Computed values

When Au2 Sr1 Zn2 (#139) is calculated with WC, the cell volume per atom is 20.9 A^3/atom.
We ran PET-MAD-S 1.6 (machine-learned potential) on As1 Cu1 O4 (#82) and found that its cell volume per atom is 13.0 A^3/atom.